When a free-standing (-111) film of 6 cation layers cut from monoclinic (P21/c) HfO2 (bare) is calculated with r²SCAN+rVV10 (remark: not checked against measurements; the k-mesh can miss a band edge), the ionisation energy (mean of both faces) is 6.85 eV, the electron affinity (mean of both faces) is 2.66 eV and the computed band gap (counting any surface states) is 4.19 eV.

When a substrate-free ZrO₂ film 8 cation layers thick, cut parallel to the (100) plane of the non-polar Pbcn crystal (indexed on a 5.0 × 5.6 × 5.2 Å cell, bare) is calculated with one-shot HSE06 on r²SCAN+rVV10 orbitals and geometries (remark: this method missed its lab check; the Pbcn crystal isn't quite a minimum; it may have no barrier to the lower form; only metastable; the k-mesh can miss a band edge), the ionisation energy (from the bulk band edge, mean of both faces) is 8.80 eV.

When a free-standing (111) slab of polar orthorhombic (Pca21) Hf₀.₅Zr₀.₅O₂ with 2 cation layers (polar axis c, Hf and Zr in alternate planes, 1×2 cell, with 1 × (O²⁻ added on the positive face and O²⁻ taken off on the negative face) per 91 Å² cell) is calculated with one-shot HSE06 on r²SCAN+rVV10 orbitals and geometries (remark: not checked against measurements; it may have no barrier to the lower form; only metastable; the k-mesh can miss a band edge), the ionisation energy (polarization's positive face) is 7.34 eV, the ionisation energy (polarization's negative face) is 6.93 eV, the electron affinity (polarization's positive face) is 3.30 eV, the electron affinity (polarization's negative face) is 2.88 eV and the computed band gap (counting any surface states) is 4.04 eV.